Within r2SCAN+SOC, the (001) surface of Pd (space group Fm-3m, #225) (5.9 Å thick) is found to have a density of states within about 0.2 eV of the Fermi level of 2.039 states/eV per atom.
K3NaTeSeO8 (space group P3m1, #156) was studied in PBEsol, where its highest zone-centre vibration of the computed cell equals 871.8 cm⁻¹.
Within MACE-MPA-0 (machine-learned potential), the (110) surface of Heusler Ni2MnIn (8.6 Å thick) is found to have a surface energy of 1.26 J/m².
The (11-20) surface of CoPd (space group R-3m, #166) (6.7 Å thick) was studied in PBE, where its net moment equals 1.11 μB per atom.
GeCSi3 (space group Cm, #8) was studied in AM05 (remark: doubtful: it includes the strain energy of another functional's geometry), where its energy of mixing from Ge2Si3 and C2Si3 in the Cm structure equals -2.985 meV/atom.
K4CdAsP (space group R3m, #160) was studied in PBEsol (remark: doubtful), where its mean electronic relative permittivity equals 5.177 and its long-wavelength refractive index (mean over directions) equals 2.275.
Within PBEsol, MnP-type WP (space group Pnma, #62) is found to have an energy of formation of -0.47 eV per atom.
Within PET-OMAD-S (machine-learned potential), ordered In0.3Ga0.5Al0.2Sb (space group Pm, #6) is found to have a shear modulus (Hill average) of 24.06 GPa, a Young's modulus (Hill average) of 61.58 GPa, a highest zone-centre vibration of the computed cell of 313.1 cm⁻¹, an energy of mixing from Ga4AlSb5 and In4AlSb5 in the Cm structure of 5.997 meV/atom, a Poisson's ratio (Hill average) of 0.280 and a Vickers hardness (empirical estimate) of 3.633 GPa.
In4Sn (space group C2/m, #12) was studied in PBE, where its volume equals 27.1 Å³ per atom.
Within PBE, VFeSb (space group F-43m, #216) is found to have a calculated band gap of 0.37 eV.
Si substituting for As (site 2 of 2) in NiAs (space group Cm) (1 in 18) was studied in LDA, where its density of states within about 0.4 eV of the Fermi level equals 0.499 states/eV per atom.
Within PBE, the (110) surface of zinc-blende AlP (5.8 Å thick) is found to have an ionization potential of 5.58 eV.